r2SCAN+rVV10 predicts that Sn3Bi2Sb6 in R-3m has a D(EF) with spin-orbit interaction of 0.22 per eV per atom.